First-principles data

crystal	symmetry	system	theory	substitutional energy [eV]
AuCuZn2	Pmmn, #59	Co-on-Cu substitution (CoCu), substitution level 1/8	MACE-MPA-0 (machine-learned potential)	0.46
Cd2Hg4Se3Te3	Cm, #8	Li-on-Hg substitution (LiHg) (next to 2 Se and 2 Te), substitution level 1/12	PBEsol	-0.91
Mg2TiSiN4	Pmn2_1, #31	P-on-N substitution (PN) (site 1 of 3), substitution level 1/16	HSE06	3.33
AgAl5	P-3m1	Ni substituting for Al (site 1 of 3), 1 in 20	r2SCAN	-0.81